DFT results

crystal	symmetry	method	mean atomic volume [Å^3/atom]
Mg3ZnO4	Imm2	GGA-PBE	11.5